According to r²SCAN, ordered W0.75Mo0.25N [Pmn21] has a volume per atom of 10.2 Å³ per atom.

At the PBEsol level, Rb2PdAgF6 [I4/mmm] shows a volume per atom of 16.2 Å³ per atom.